Simulation summary

1. initially bare (10-10) surface of wurtzite ZnO after O→S exchange of 0.7 per nm², surface area of 1.34 nm² per cell: r2SCAN+rVV10 no. of broken back bonds (whole cell) 0.0
2. a-HfO2 (6.7 OH/nm²), reaction O-[C6H11]* + HfCl4 → O-HfCl3* + [C6H11]Cl at a full inhibitor layer of 3-hexyne (bound by hexyne + H* → C6H11*; 2.5 per nm²), supercell area 1.19 nm², p_gas = 10 Pa: transition-state theory on ωB97M-V//r2SCAN+rVV10 (remark: not checked against measurements; from a constrained structure, not a true saddle; one patch of a glass that a learned potential made; with estimated vibrations) log10 of the forward rate constant from the adsorbed state (s⁻¹) at 250 °C -10.5
3. Al2O3 (amorphous, 7.2 surface F per nm²), F atom (bonded to B) of intact adsorbed BF3, surface coverage 0.90 nm⁻²: r2SCAN ΔSCF on r2SCAN+rVV10 geometries (remark: its lab check passed, but had no case like this; one small patch, and a learned potential made the glass; the surface is metastable, as it has a lower form; a bond of the surface opens) F 1s binding energy (referenced to the vacuum level of the adsorbate-free surface, calibrated to one measured line) 692.71 eV
4. aqueous cleavage of the Sn-O bond of Sn(OH)3-OZn(OH)(H2O)2 (a cluster model of an oxide of In, Ga, Zn or Sn, such as IGZO or ITO) by F⁻, explicit solvation by 3 further H2O, 1 mol dm⁻³ etchant, mechanism in which the metal first coordinates the new ligand: LC-ωPBE-D3(BJ)/SMD//B3LYP-D4 (remark: this method missed its lab check; the metal has fewer neighbors than in many solids, so may react far more easily than its film; the metal may hold too few waters; ωB97M-V's barriers on metals are below measured ones; forms with a further bridge, which can be much lower, were left out) Gibbs free energy barrier at 25 °C (largest rise from the reactants or any preceding minimum) 54.6 kJ/mol, log10(k_Eyring/s⁻¹) per bond at 25 °C with 1 mol/L etchant 3.2
5. slab model of the monoclinic ZrO2 (011) surface (P21/c, free-standing, 12 cation layers), clean slab: r2SCAN+rVV10 (remark: this method missed its lab check) relative change in interlayer spacing from the bulk value for cation layers 1 and 2 (layer 1 at the surface, mean of the two faces) -17.1 %, relative change in interlayer spacing from the bulk value for cation layers 2 and 3 (layer 1 at the surface, mean of the two faces) 5.8 %, relative change in interlayer spacing from the bulk value for cation layers 3 and 4 (layer 1 at the surface, mean of the two faces) -2.8 %, relative change in interlayer spacing from the bulk value for cation layers 4 and 5 (layer 1 at the surface, mean of the two faces) 0.9 %, relative change in interlayer spacing from the bulk value for cation layers 5 and 6 (layer 1 at the surface, mean of the two faces) -0.7 %, relative change in interlayer spacing from the bulk value for cation layers 6 and 7 (layer 1 at the surface, mean of the two faces) 0.2 %
6. Pt(MeCp)Me3 adsorbed on bare θ-TaN(0001), ending in Ta, coverage 1.12 per nm², intact: r2SCAN+rVV10 (remark: partly dissociated, with a bond stretched by over 18%; the surface is metastable, as it has a lower form; at best metastable, as a reacted form is lower in r2SCAN+rVV10) surface deformation energy 0.15 eV, deformation energy of the adsorbate 6.18 eV, interaction energy (E_int) of the distorted fragments, adsorbate and surface -9.67 eV, nonlocal vdW term of the adsorption energy -0.90 eV
7. amorphous In-Ga-Zn oxide (In:Ga:Zn = 1:1:2), O atom (bonded to 2 Ga and 1 Zn at 1.83 to 2.00 Å), defect-free, quenched sample 1: LAK on r2SCAN geometries (remark: such values missed their lab check; a learned potential made the glass) nuclear quadrupole coupling constant C_Q of ¹⁷O 4.46 MHz
8. reaction Ru(C6H6)(chd)(g) + 16 Al(CH3)2Cl(g) → RuAl2(s) + 6 AlH(CH3)2(g) + 8 Al(CH3)Cl2(g) + 2 C6H6(g) + C2H2(g) + 10 CH3(g), chd: 1,3-cyclohexadiene: RPBE//rev-vdW-DF2 (remark: this method missed its lab check, putting depositions too far uphill) electronic energy of reaction 20.38 eV, Gibbs free energy of reaction at 200 °C and 1 bar partial pressure of each gas 12.46 eV, Gibbs free energy of reaction at 300 °C and 1 bar partial pressure of each gas 11.16 eV, Gibbs free energy of reaction at 400 °C and 1 bar partial pressure of each gas 9.85 eV
9. H interstitial in amorphous Ga2O3, charge +1, hydroxyl O bonded to Ga at 1.87 and 1.95 Å, next O at 1.64 Å from H: DFT (r2SCAN) (remark: a learned potential made the glass; this method's wavenumbers just missed their lab check) O-H stretching mode frequency (harmonic) 2942 cm⁻¹, R_O-H 1.002 angstrom, Q_B(H) 0.63 e
10. surface reaction CH2CCH_ads → CH2C_ads + CH_ads at the Al/Sc-terminated (111) surface of Al3Sc: RPBE//rev-vdW-DF2 (remark: not checked against measurements) reaction energy at infinite separation of the adsorbed species 0.33 eV
11. gas-phase dissociation ZnMe(NSi2H6) → ZnMe + NSi2H6: B2GP-PLYP-D3(BJ)//ωB97X-D3(BJ) (remark: not checked against measurements) bond dissociation energy D_0 4.17 eV
12. gas-phase reaction InCp + H2O → In(OH) + CpH: CCSD(T)//PBE0-D3(BJ) (remark: not checked against measurements; the barrier from the reactants' complex may be much higher) ΔH‡ (298 K), one step, relative to separated reactants 73.5 kJ/mol
13. gas-phase reaction SnCl3(NH2)⁻ → SnCl2(NH2) + Cl⁻: ωB97M-V//ωB97X-D3(BJ) (remark: not checked against measurements) ΔE of dissociation at 0 K 2.05 eV
14. the gas-phase ion-pair formation e⁻ + ZrH2F → ZrH2⁺ + F⁻ + e⁻: B2GP-PLYP-D3(BJ)//ωB97X-D3(BJ) (remark: not checked against measurements) minimum energy thermochemically required for the reaction at 0 K 10.55 eV
15. gaseous Ru(cymene)(chd), 10 Pa in 100 Pa of N2, chd: 1,3-cyclohexadiene, cymene: p-cymene: unimolecular rate theory on ωB97M-V//PBE0-D3(BJ) (remark: this method missed its lab check on main-group rates; faster routes may be missing; unsure, as CCSD(T) disagrees) log10(k_max / s⁻¹) for total one-step unimolecular decomposition at 100 °C, with k_max an upper bound -23.1, log10(k_max / s⁻¹) for total one-step unimolecular decomposition at 200 °C, with k_max an upper bound -13.9, log10(k_max / s⁻¹) for total one-step unimolecular decomposition at 300 °C, with k_max an upper bound -7.8, log10(k_max / s⁻¹) for total one-step unimolecular decomposition at 400 °C, with k_max an upper bound -3.6, T at which k_uni,max = 0.01 s⁻¹ (upper bound, all one-step unimolecular decomposition channels) 450 °C
16. O-site N dopant in amorphous InGaZnO (In/Ga/Zn = 1/4/1), charge -1, as a nitride ion, with N bonded to Ga at 1.86 Å, Ga at 1.88 Å, In at 2.17 Å, In at 2.26 Å: DFT (r2SCAN) (remark: a learned potential made the glass) harmonic wavenumber of the highest localised defect vibration (host immobilised) 758 cm⁻¹, Bader charge on that N atom -1.59 e